First-principles data

MACE-MPA-0 (machine-learned potential) predicts that BaSiO3 (barium metasilicate) (Pm-3m) (on the lattice of SrSiO3) (remark: without LO-TO splitting) has a maximum zone-center phonon frequency (no LO-TO splitting) of 568 cm^-1.